First-principles data

Formula; Space group; Case; Method; Remark; Result
monoclinic HfO2; P21/c; Mn on Hf's site, charge +2, spin 5/2, about C1 symmetry, nucleus: O with 1 Mn at 2.01 Å and 3 Hf at 2.21 to 2.58 Å, 2.01 Å from the atom with the most spin; PBEsol on HSE06 geometries; -; "a_iso(¹⁷O) -1.65 MHz; ¹⁷O dipolar hyperfine coupling T (A∥ = a_iso + 2T) -3.24 MHz; e²qQ/h for ¹⁷O -2.49 MHz; integrated spin magnetization in the atom's Voronoi volume 0.118 electrons"
α-quartz SiO2; P3221; Ga on Si's site, charge 0, spin 1/2, about C1 symmetry, nucleus: O with 1 Si at 1.69 Å and 1 Ga at 2.00 Å, with the most spin; r2SCAN on HSE06 geometries; "HSE06, which gave the structure, may spread the hole too far; in a test radical the isotropic part was over 25% off the all-electron value"; "a_iso(¹⁷O) -86.0 MHz; ¹⁷O dipolar hyperfine coupling T (A∥ = a_iso + 2T) -110 MHz"